First-principles data

Crystal, Space group, Functional, Result
MnCr2SbO8, Cmmm, r2SCAN+U, Mn 3d orbital occupancy per atom 4.8; occupied Mn 3d band center relative to the Fermi level -4.80 eV; Cr 3d orbital occupancy per atom 4.0; occupied Cr 3d band center relative to the Fermi level -2.87 eV; Sb 5s orbital occupancy per atom 0.7; occupied Sb 5s band center relative to the Fermi level -9.10 eV
Ca4MgF10, I4/m, r2SCAN meta-GGA, "F 2p orbital occupancy per atom 5.8; fluorine 2p band centre (filled states only, valence band top at zero) -1.32 eV"
C14H10F2N2, P21/c, r2SCAN+rVV10, "C 2p orbital occupancy per atom 2.7; carbon 2p band centre (filled states only, valence band top at zero) -5.29 eV; H 1s orbital occupancy per atom 0.7; hydrogen 1s band centre (filled states only, valence band top at zero) -6.33 eV; N 2p orbital occupancy per atom 3.3; nitrogen 2p band centre (filled states only, valence band top at zero) -3.80 eV"
monoclinic CsAuTl, P2_1/c, r2SCAN meta-GGA, Cs 5p orbital occupancy per atom 5.9; occupied Cs 5p band center relative to the Fermi level -10.12 eV; Au 5d orbital occupancy per atom 9.7; occupied Au 5d band center relative to the Fermi level -4.18 eV; Tl 6s orbital occupancy per atom 1.7; occupied Tl 6s band center relative to the Fermi level -6.39 eV
rhombohedral ZnIn2Ga, R3m, r2SCAN meta-GGA, Zn 3d orbital occupancy per atom 9.9; occupied Zn 3d band center relative to the Fermi level -7.79 eV; In 5s orbital occupancy per atom 1.3; occupied In 5s band center relative to the Fermi level -4.80 eV; In 5p orbital occupancy per atom 1.8; occupied In 5p band center relative to the Fermi level -3.63 eV
cubic ordered CdTe0.875Se0.125, F-43m, r2SCAN+rVV10, "Cd 4d orbital occupancy per atom 10; cadmium 4d band centre (filled states only, valence band top at zero) -8.30 eV; Te 5s orbital occupancy per atom 1.9; tellurium 5s band centre (filled states only, valence band top at zero) -10.75 eV; Te 5p orbital occupancy per atom 5.1; tellurium 5p band centre (filled states only, valence band top at zero) -1.97 eV"
triclinic Ta3CoN, P-1, r2SCAN meta-GGA, Ta 5d orbital occupancy per atom 3.8; occupied Ta 5d band center relative to the Fermi level -3.00 eV; Co 3d orbital occupancy per atom 7.8; occupied Co 3d band center relative to the Fermi level -2.39 eV; N 2p orbital occupancy per atom 4.1; occupied N 2p band center relative to the Fermi level -6.52 eV
rhombohedral TaBe3, R-3m, r2SCAN meta-GGA, Ta 5d orbital occupancy per atom 3.8; occupied Ta 5d band center relative to the Fermi level -1.92 eV
monoclinic Cs3Pm2BiS6, C2/m, r2SCAN+rVV10, "Cs 5p orbital occupancy per atom 6.0; cesium 5p band centre (filled states only, valence band top at zero) -7.96 eV; Pm 5d orbital occupancy per atom 1.8; Bi 6s orbital occupancy per atom 2.0; bismuth 6s band centre (filled states only, valence band top at zero) -9.40 eV; Bi 6p orbital occupancy per atom 2.1"
monoclinic MgZrSe3, P2_1/m, r2SCAN+rVV10, "Zr 4d orbital occupancy per atom 2.7; Se 4p orbital occupancy per atom 4.8; selenium 4p band centre (filled states only, valence band top at zero) -2.36 eV"
La2TcO5, I4/m, r2SCAN meta-GGA, "O 2p orbital occupancy per atom 4.8; oxygen 2p band centre (filled states only, valence band top at zero) -2.78 eV"
tetragonal Pt2NiIn, P4/mmm, r2SCAN meta-GGA, In 5p orbital occupancy per atom 2.2; occupied In 5p band center relative to the Fermi level -4.56 eV